Simulation summary

We ran DD-PBE0 on HSE06 geometries on the Sr(Hf)–Sr(Hf) pair in ferroelectric orthorhombic HfO2 (-1 charge state, S = 1/2, symmetry close to C1) (remark: the electron may be partly the host's own) and found that its net spin magnetization summed over all Hf sites is -0.01 electrons, its net spin magnetization summed over all O sites is 0.99 electrons and its net spin magnetization summed over all Sr sites is 0.02 electrons.